Simulation summary

Formula & Symmetry & Case & Functional & Sn nearest-neighbour distance in bulk [Å] & q_Löwdin(Sn), bulk [e] \\
\hline
zirconium & P6₃/mmc & substitutional Sn on the Zr site at a prismatic ⟨a⟩ edge dislocation, Burgers vector b = 1/3⟨11-20⟩, dislocation line ∥ [0001], glide plane (11̄00), defect spacing along the line 10.2 Å & DFT-PBEsol & 3.13 & -0.40 \\